{"formula": "CdBa2C3N6", "sg": "C2/m", "xc": "r2SCAN meta-GGA", "remark": "doubtful: the cell and its end members may not have kept one structure", "energy of mixing ΔE_mix (reference states: CdCN2 and BaCN2, both in space group R-3m) [meV/atom]": 22.01}